Simulation summary

NbRh6Zr (P63/mmc)
functional: TM
density of states N(E) averaged over approximately E_F ± 0.4 eV: 0.816 states/eV per atom

β-SiZr (Cmcm), substitutional Ti impurity at the Zr site, site fraction 1/12
functional: GGA-PBEsol
density of states N(E) averaged over approximately E_F ± 0.4 eV: 0.351 states/eV per atom

BaIr2 (P4332), neutral Ir vacancy, 24-atom cell
functional: MS-B86bl
remark: doubtful: the cell's symmetry or starting geometry may have kept it from a lower structure
density of states N(E) averaged over approximately E_F ± 0.4 eV: 0.710 states/eV per atom

C3TaTiV (P3m1), neutral interstitial O, 24-atom host supercell
functional: HSE
density of states N(E) averaged over approximately E_F ± 0.4 eV: 0.223 states/eV per atom

BaBi2Zn2 (P-3m1)
functional: HSE
density of states N(E) averaged over approximately E_F ± 0.4 eV: 0.051 states/eV per atom

fluorite O2Pa, substitutional Zr impurity at the Pa site, site fraction 1/8
functional: LDA+U
density of states N(E) averaged over approximately E_F ± 0.4 eV: 0.937 states/eV per atom

Ti2Te3 (R-3), neutral Ti vacancy (8-fold site), 30-atom cell
functional: r2SCAN+SOC
density of states N(E) averaged over approximately E_F ± 0.4 eV: 0.697 states/eV per atom

VSnS4 (Pmn21)
functional: LDA
density of states N(E) averaged over approximately E_F ± 0.4 eV: 0.507 states/eV per atom
spin polarization near the Fermi level: 53.10 %
largest local magnetic moment (spin contribution): 0.974 Bohr magnetons

In3MgSr4 (R-3m)
functional: HSE
density of states N(E) averaged over approximately E_F ± 0.4 eV: 0.509 states/eV per atom
arithmetic mean of the Voigt and Reuss shear moduli: 18.17 GPa
Hill Young's modulus E_H: 44.46 GPa
elastic stiffness c11: 59.72 GPa
elastic stiffness c12: 13.72 GPa
elastic stiffness c13: 6.79 GPa

B2 AlIr (Pm-3m), substitutional Pd impurity at the Al site, site fraction 1/16
functional: SG4
density of states N(E) averaged over approximately E_F ± 0.4 eV: 0.234 states/eV per atom

AgCa5 (C2/m)
functional: GGA-PBEsol
density of states N(E) averaged over approximately E_F ± 0.4 eV: 1.109 states/eV per atom

AlCa2Cu4Zn3 (P-4m2), neutral Cu-on-Zn antisite (4-fold site), 30-atom host supercell
functional: r2SCAN+rVV10
density of states N(E) averaged over approximately E_F ± 0.4 eV: 0.421 states/eV per atom